DFT results

triclinic C13H18Cl2FeN4O (P1) / r2SCAN+rVV10 / electrons per atom (filled shells, N 2p): 3.5 / band centre from the valence band top (filled shells, N 2p): -6.46 eV / electrons per atom (filled shells, H 1s): 0.6 / band centre from the valence band top (filled shells, H 1s): -7.46 eV / electrons per atom (filled shells, Fe 3d): 6.2 / band centre from the valence band top (filled shells, Fe 3d): -3.04 eV